DFT results

Ga₂Al₂P₃As in Cm, monoclinic, (010) surface, 3.9 Å thick film | MACE-MPA-0 (machine-learned potential) | surface formation energy: 0.64 J/m2
rutile GeO₂, (001) surface, 4.3 Å thick film | SevenNet-l3i5 (machine-learned potential) | surface formation energy: 2.05 J/m2
CSi3 in P3m1, (11-20) surface, 6.7 Å film | PET-OMAD-S (machine-learned potential) | surface formation energy: 0.85 J/m2
Mg₃Zn₂O₅ (magnesium zinc oxide) in Immm, orthorhombic, (001) surface, 15.0 Å thick film | rigid-ion Morse (force field) | surface formation energy: 1.99 J/m2
scheelite-type YAsO₄, (001) surface, 11.1 Å thick film | LAK (remark: doubtful: it includes the strain energy of another functional's geometry) | surface formation energy: 0.95 J/m2
Ti₂AlC MAX phase, (11-20) surface, 6.1 Å thick film | PET-OMAD-S (machine-learned potential) | surface formation energy: 2.53 J/m2
zincblende FeN, (110) surface, 4.4 Å thick film | MACE-MPA-0 (machine-learned potential) | surface formation energy: 1.03 J/m2
sinoite (Si₂N₂O), (010) surface, 5.5 Å thick film | LDA (remark: doubtful: it includes the strain energy of another functional's geometry) | surface formation energy: 2.43 J/m2
Co-Cu compound Co₂Cu in P-3m1, trigonal, (10-10) surface, 10.7 Å thick film | PBEsol | surface formation energy: 2.63 J/m2
LiF (lithium fluoride), (110) surface, 12.9 Å thick film | rSCAN | surface formation energy: 0.93 J/m2 [lab value: LiF (Fm-3m): surface energy = 0.34 J/m² (single crystal)]
CsYHgSe₃ (cesium yttrium mercury selenide) in Cmcm, orthorhombic, (110) surface, 12.2 Å thick film | PET-MAD-S 1.6 (machine-learned potential) | surface formation energy: 0.33 J/m2
Ru-Rh-Ga compound RuRhGa₂ in Fm-3m, cubic, (110) surface, 6.3 Å thick film | PBE (remark: doubtful: it includes the strain energy of another functional's geometry) | surface formation energy: 1.55 J/m2
MnP-type PdGe, (010) surface, 7.2 Å thick film | PBE (remark: doubtful: it includes the strain energy of another functional's geometry) | surface formation energy: 1.11 J/m2
ZnCd₂Hg₃S₃Te₃ in Cm, monoclinic, (010) surface, 13.0 Å thick film | r2SCAN | surface formation energy: 0.20 J/m2
B3 BeTe, (110) surface, 9.9 Å thick film | SevenNet-l3i5 (machine-learned potential) | surface formation energy: 0.36 J/m2
CdZn2S3 in I-4m2, (100) surface, 7.9 Å film | Stillinger-Weber (force field) | surface formation energy: 1.08 J/m2